Simulation summary

## LiNbO3-type zinc metagermanate (space group R3c), Rh_{Zn}, 1/8 substitution
N12 results
remark: doubtful: it includes the strain energy of another functional's geometry
ΔE_sub: 3.6 eV

## Ti₄VGe₃ (space group C2/c), W_{V}, 1/4 substitution
OFR2 results
remark: doubtful: it includes the strain energy of another functional's geometry
ΔE_sub: 0.4 eV

## zircon-type holmium arsenate(100) surface, 10.6 Å slab
GGA-PBEsol results
average distance from each atom to its closest neighbor: 1.793 Å
distance between the top and bottom atomic planes of the slab: 9.601 Å
closest atom–atom distance: 1.673 Å

## Rb₃LaCl₆ (space group R3̄), neutral Vac_{Rb} (site 1 of 2), 30-atom simulation cell
HSE12s results
calculated max. energy gap near E_F: 6.392 eV
calculated HOMO-LUMO energy gap ΔE_HL: 0.086 eV
M_tot per cell: 1 Bohr magnetons
largest single-site spin moment (m_max): 0.124 Bohr magnetons